DFT results

- monoclinic Li3 Ni2 O6 Os1 (#12): DFT-r2SCAN maximum on-site magnetic moment 1.56 Bohr magnetons, saturation magnetization 0.00 T